aqueous-phase [TiF$_{3}$(OH)(H$_{2}$O)$_{2}$]− (S = 1/2 state in an octahedral environment) was studied in ωB97M-V/SMD//B3LYP-D4 with no outer waters, where its lowest Ti–F Wiberg bond index equals 0.52, its largest Ti–F Wiberg bond order equals 0.58, its WBI of the Ti–O(hydroxide) bond equals 0.65, its smallest Ti–O(water) Wiberg bond index (WBI) equals 0.19 and its maximum Ti–OH₂ Wiberg bond index equals 0.21.